Simulation summary

orthorhombic KAgCO3 [Ibca, orthorhombic], point defect S_O (4-fold site), on 1 of 12 sublattice sites; GGA-PBEsol; ΔE_sub 2.30 eV
rhombohedral Sn3Te4 [R-3m, rhombohedral], point defect Bi_Sn (site 2 of 2), on 1 of 12 sublattice sites; r²SCAN (remark: doubtful: it includes the strain energy of another functional's geometry); ΔE_sub 0.02 eV
tetragonal Cu2ZnSnS4 [I-4, tetragonal], point defect Ni_Zn, on 1 of 4 sublattice sites; r2SCAN+rVV10; ΔE_sub 1.21 eV
palmierite-type Sr3V2O8, point defect Ti_Sr (10-fold site), on 1 of 6 sublattice sites; mBEEF (remark: doubtful: it includes the strain energy of another functional's geometry); ΔE_sub 3.95 eV